Calculated properties

With PBE, we obtain for BaCu₂Ga (#166) a DOS near E_F (about ±0.2 eV) of 0.514 states/eV per atom and a ⟨v_F⟩ of 5.781 10⁵ m/s.
Calculations on the (010) TaMo₅ surface (#65) (slab thickness = 20.2 Å) with PBEsol (remark: doubtful) yield a DOS near E_F (about ±0.2 eV) of 0.692 states/eV per atom.
With RPBE, we obtain for the (11-20) surface of MoP (P-6m2) (6.4 Å film) a DOS near E_F (about ±0.2 eV) of 0.747 states/eV per atom.
Calculations on the (010) surface of AuCuSn8 (C222) (6.1 Å film) with PBE (remark: doubtful) yield a DOS near E_F (about ±0.2 eV) of 0.419 states/eV per atom.
Calculations on the (001) cubic ZrN surface (slab thickness = 9.1 Å) with WC yield a DOS near E_F (about ±0.2 eV) of 0.432 states/eV per atom.
Calculations on the (110) MnNiAs surface (#216) (slab thickness = 10.0 Å) with PBEsol yield a DOS near E_F (about ±0.2 eV) of 0.389 states/eV per atom and a maximum site-projected spin moment of 3.813 Bohr magnetons.
Calculations on the (100) YCu₂ surface (#74) (slab thickness = 6.4 Å) with PBEsol yield a DOS near E_F (about ±0.2 eV) of 0.751 states/eV per atom.
Calculations on a thin film exposing the (001) face of Mo (approximately 8 Å thick, with W on the outermost Mo sites) with MS2 yield a DOS near E_F (about ±0.2 eV) of 1.297 states/eV per atom.
Calculations on the (100) D022 TiAl₃ surface (slab thickness = 7.7 Å) with PBE yield a DOS near E_F (about ±0.2 eV) of 0.757 states/eV per atom.
With LDA, we obtain for the (111) Au₃Zn surface (#221) (slab thickness = 11.6 Å) (remark: doubtful: the k-mesh, or the interpolation on it, may be too coarse) a DOS near E_F (about ±0.2 eV) of 0.385 states/eV per atom.
With PBE, we obtain for the (10-10) surface of TiNbC2 (R-3m) (4.5 Å film) a DOS near E_F (about ±0.2 eV) of 0.701 states/eV per atom.
With PBEsol, we obtain for the (110) B1 TaC surface (slab thickness = 11.0 Å) a DOS near E_F (about ±0.2 eV) of 0.368 states/eV per atom.
Calculations on the (11-20) surface of ZrNbN2 (P-6m2) (4.6 Å film) with AM05 yield a DOS near E_F (about ±0.2 eV) of 0.742 states/eV per atom.
Calculations on the (101̄0) CaMg₂ surface (#194) (slab thickness = 5.4 Å) with PBEsol yield a DOS near E_F (about ±0.2 eV) of 0.826 states/eV per atom.
With PBEsol, we obtain for the (001) surface of Li2AgSn2 (I41/amd) (9.9 Å film) a DOS near E_F (about ±0.2 eV) of 0.534 states/eV per atom.
With PW91, we obtain for a thin film exposing the (100) face of TiSi (approximately 7 Å thick, with Ta on the outermost Ti sites) a DOS near E_F (about ±0.2 eV) of 0.680 states/eV per atom.
Calculations on the (110) AgCuNiSn surface (#216) (slab thickness = 8.9 Å) with PBE yield a DOS near E_F (about ±0.2 eV) of 0.458 states/eV per atom.
Calculations on NiCuAl₂ (#123) with revPBE yield a DOS near E_F (about ±0.2 eV) of 0.235 states/eV per atom.
Calculations on AuGaS₂ (#160) with PBEsol+D3(BJ) yield a DOS near E_F (about ±0.2 eV) of 0.228 states/eV per atom.
With PBEsol, we obtain for the (112̄0) RuCoCu₂ surface (#156) (slab thickness = 5.1 Å) a DOS near E_F (about ±0.2 eV) of 0.985 states/eV per atom, a spin polarization around the Fermi energy of -22.53 % and a maximum site-projected spin moment of 1.666 Bohr magnetons.
Calculations on SrPd₂BiP (#107) with r2SCAN+rVV10 yield a DOS near E_F (about ±0.2 eV) of 0.422 states/eV per atom.
Calculations on the (311) Al surface (slab thickness = 10.9 Å) with PW91 yield a DOS near E_F (about ±0.2 eV) of 0.441 states/eV per atom.
With PBEsol, we obtain for CaGaN (P4/nmm) a DOS near E_F (about ±0.2 eV) of 0.146 states/eV per atom.
Calculations on the (100) TaNbN surface (#129) (slab thickness = 7.8 Å) with PBE+rVV10L yield a DOS near E_F (about ±0.2 eV) of 0.751 states/eV per atom.